Computed values

Compound	Case	Theory	Remark	Thermodynamic charge transition level ε(+1/-1) referenced to the Si<sub>0.5</sub>Ge<sub>0.5</sub> valence band maximum [eV]
V_O+H near the SiO<sub>2</sub>/relaxed Si<sub>0.5</sub>Ge<sub>0.5</sub>(001) interface	0.0 Å from interface 1 on the amorphous SiO<sub>2</sub> side	HISS	one site in one model; the same calculation in HSE06 missed its lab check	0.60